With r²SCAN+rVV10, we obtain for FrPH (P1) a shortest P–H distance of 1.45 Å and a shortest Fr–H distance of 3.00 Å. Calculations on PbGa2UBr8 (P2/m) with r²SCAN+U yield a shortest U–Br distance of 2.72 Å, a shortest Ga–Br distance of 2.86 Å and a shortest Pb–Br distance of 3.02 Å. With r2SCAN, we obtain for L21 VMn<sub>2</sub>Si a shortest Mn–Si distance of 2.44 Å and a shortest Mn–V distance of 2.44 Å. With r2SCAN, we obtain for tetragonal Au<sub>3</sub>Y<sub>2</sub>Ca (P4/mmm) a shortest Y–Au distance of 3.02 Å and a shortest Ca–Au distance of 3.21 Å. Calculations on orthorhombic Pd<sub>4</sub>SrB (Pnma) with r2SCAN yield a shortest Pd–B distance of 2.07 Å and a shortest Sr–Pd distance of 3.03 Å. With r2SCAN, we obtain for KNiMnS3 (P21/m) a shortest Ni–S distance of 2.21 Å, a shortest Mn–S distance of 2.37 Å and a shortest K–S distance of 3.12 Å. Calculations on SrHgRe2O8 (C2/m) with r²SCAN+rVV10 yield a shortest Re–O distance of 1.71 Å, a shortest Sr–O distance of 2.48 Å and a shortest Hg–O distance of 3.14 Å. With r2SCAN, we obtain for CaLaRh4In2 (P-6m2) a shortest Rh–In distance of 2.67 Å, a shortest La–Rh distance of 2.85 Å and a shortest Ca–Rh distance of 3.03 Å.